Simulation summary

rev-vdW-DF2 gives Pb3SnO4 (space group No. 6) (+1% equibiaxial strain in (001)) a length of lattice vector a of 5.629 Å, a b-axis length of 4.722 Å, a unit-cell edge length c of 5.885 Å, a D_calc of 8.574 g cm⁻³, an average nearest-neighbor distance ⟨dNN⟩ of 2.215 Å and a shortest O nearest-neighbour distance of 2.105 Å.
HSE06@PBE predicts that In4GaAlN6 (space group No. 8) (under uniaxial strain of +2% in the [001] direction, other dimensions fixed) has a theoretical E_gap of 1.22 eV.